Computed values

FeMnBaAs2 [#119], (100)-oriented surface, film thickness 7.9 Å
functional: HSE03
computed E_g: 0.00 eV